Calculated properties

We ran r²SCAN on silica in P6222, #180 (remark: doubtful) and found that its hole mass (harmonic mean over directions) is 2.971 m_e.

We ran PBEsol on O6PbSr2Zr in P4/mmm, #123 (remark: doubtful: it includes the strain energy of another functional's geometry) and found that its formation energy is -2.51 eV/atom.